Calculated properties

When a Hf atom (bonded to 3 N and 5 C) of intact adsorbed HfCp(NMe2)3 on hydroxylated monoclinic HfO2(-111) surface (2.3 terminal OH/nm², 2.3 bridging OH/nm²) (surface coverage 0.76 nm⁻²) is calculated with r²SCAN ΔSCF on r²SCAN+rVV10 geometries (remark: its lab check passed, but had no case like this; its calibration, in a metal, may not carry over; less sure for a transition metal in a compound), the core-level Hf 4f7/2 binding energy (from the vacuum level of the adsorbate-free surface, calibrated to one measured line) is 21.22 eV.